Simulation summary

alpha-SnS (Pnma), Pd substituting for Sn, 1 in 16 by HSE06 => lattice constant a 11.06 Å, lattice constant b 3.959 Å, lattice constant c 4.565 Å, mean distance from the doped site to its 3 nearest neighbours 2.346 Å, change in volume per atom -1.441 %